Ag2ZnGeS4 (I-42m, #121) | HSE06 | calculated band gap 1.72 eV [expt.: band gap = 2.5 eV (tetragonal)]